Within rev-vdW-DF2, Ni_6/SiO2(101) (α-cristobalite, 2.4 OSiMe3 nm⁻², 2.4 OH nm⁻²) (lowest-energy structure found, unreacted with the surface) (remark: the same calculation in r2SCAN+rVV10 missed its lab check; may include a change of the surface itself; an atom lies within the surface; rests on an intact structure that is metastable against reacting with the surface; the program warned about an electronic state) is found to have an average binding energy per atom of the supported cluster, free-atom reference (positive = bound) of 2.83 eV.